Simulation summary

PrAlSi2 in P-3m1 / r2SCAN meta-GGA / EFG tensor eigenvalue Vzz for Al -0.07 ×10²¹ V/m² / EFG asymmetry parameter η at the Al site 0.00 / modulus of the aluminum nuclear quadrupole coupling e²Qq/h 0.245 MHz / highest pure quadrupole resonance frequency of aluminum 0.074 MHz
YCrFe₁₁ in Imm2 / r2SCAN meta-GGA / EFG tensor eigenvalue Vzz for Y 2.41 ×10²¹ V/m² / EFG asymmetry parameter η at the Y site 0.36 / EFG tensor eigenvalue Vzz for Cr -2.90 ×10²¹ V/m² / EFG asymmetry parameter η at the Cr site 0.66 / modulus of the chromium nuclear quadrupole coupling e²Qq/h 10.5 MHz / highest pure quadrupole resonance frequency of chromium 5.63 MHz
Y₃Mg₃PtCuAu in P6̄ / r2SCAN meta-GGA / EFG tensor eigenvalue Vzz for Cu 0.79 ×10²¹ V/m² / EFG asymmetry parameter η at the Cu site 0.00 / modulus of the copper nuclear quadrupole coupling e²Qq/h 4.23 MHz / highest pure quadrupole resonance frequency of copper 2.11 MHz
Cs2MoI5Br in I4mm / r²SCAN+U+rVV10 / EFG tensor eigenvalue Vzz for Cs 2.09 ×10²¹ V/m² / EFG asymmetry parameter η at the Cs site 0.92 / modulus of the cesium nuclear quadrupole coupling e²Qq/h 0.173 MHz / highest pure quadrupole resonance frequency of cesium 0.034 MHz / EFG tensor eigenvalue Vzz for Mo -4.38 ×10²¹ V/m² / EFG asymmetry parameter η at the Mo site 0.00
SrYAgTe3 in P21/m / r²SCAN+rVV10 / EFG tensor eigenvalue Vzz for Ag 1.64 ×10²¹ V/m² / EFG asymmetry parameter η at the Ag site 0.24 / EFG tensor eigenvalue Vzz for Sr -2.21 ×10²¹ V/m² / EFG asymmetry parameter η at the Sr site 0.37 / modulus of the strontium nuclear quadrupole coupling e²Qq/h 16.3 MHz / highest pure quadrupole resonance frequency of strontium 2.68 MHz
YSc₂Al₆ in P6/mmm / r2SCAN meta-GGA / EFG tensor eigenvalue Vzz for Al 1.95 ×10²¹ V/m² / EFG asymmetry parameter η at the Al site 0.46 / modulus of the aluminum nuclear quadrupole coupling e²Qq/h 6.92 MHz / highest pure quadrupole resonance frequency of aluminum 2.00 MHz
Ra₂ZnIrO₆ in Fm3̄m / r2SCAN meta-GGA / EFG tensor eigenvalue Vzz for O 10.8 ×10²¹ V/m² / EFG asymmetry parameter η at the O site 0.00 / modulus of the oxygen nuclear quadrupole coupling e²Qq/h 6.67 MHz / highest pure quadrupole resonance frequency of oxygen 2.00 MHz
K₂PbRh₂O₆ in C2/m / r2SCAN meta-GGA / EFG tensor eigenvalue Vzz for K -4.19 ×10²¹ V/m² / EFG asymmetry parameter η at the K site 0.16 / modulus of the potassium nuclear quadrupole coupling e²Qq/h 6.11 MHz / highest pure quadrupole resonance frequency of potassium 3.07 MHz / EFG tensor eigenvalue Vzz for Pb 25.1 ×10²¹ V/m² / EFG asymmetry parameter η at the Pb site 0.04